orthorhombic indium gallium antimonide (InGa₇Sb₈) (space group Pmm2), neutral antisite In on the Ga sublattice (InGa) (site 3 of 5), 32-atom cell, chemical potentials of the pure elements
functional: PBEsol
formation energy: 0.2 eV

InAl5N5P (space group P3m1), neutral O interstitial, 48-atom cell, from the pure elements
functional: HSE06
remark: doubtful: it includes the strain energy of another functional's geometry
formation energy: -2.1 eV

tetragonal Zr-Ta-Nb compound ZrTa₂Nb₃ (space group P4/mmm), neutral N interstitial (Nᵢ), 24-atom cell, chemical potentials of the pure elements
functional: optB88-vdW
remark: doubtful: it includes the strain energy of another functional's geometry
formation energy: -3.7 eV

tetragonal Pd-Sn compound Pd₅Sn₇ (space group I4mm), neutral O interstitial (Oᵢ), 36-site supercell, μ_Sn at the Sn-rich limit
functional: HSE06
remark: doubtful: it includes the strain energy of another functional's geometry
formation energy: -1.1 eV